Task: estimate the VASP (PBEsol) result for L1_2-Rh3Ta (Ta richness = 0.18).
Answer: fraction of the surface made up of the dominant crystal faces 35.4 %, mean work function ⟨φ⟩ 4.75 eV and work function spread 281 meV